Calculated properties

| Compound | Symmetry | Method | Result |
|---|---|---|---|
| Zr2IrGa2 | P4/mbm | DFT (r2SCAN) | nearest neighbours (Ga–Ga) 2.48 Å; nearest neighbours (Ir–Ga) 2.57 Å; nearest neighbours (Zr–Ga) 2.71 Å |
| F9 Pb1 Rb3 Zn2 | P-3m1 | DFT (r2SCAN) | electrons per atom (filled shells, Zn 3d) 10; band centre from the valence band top (filled shells, Zn 3d) -3.99 eV; electrons per atom (filled shells, F 2p) 5.8; band centre from the valence band top (filled shells, F 2p) -3.19 eV |